Computed values

Formula	Space group	Theory	Volume [Å^3/atom]
LaPt2B2C	I4/mmm	r²SCAN	13.5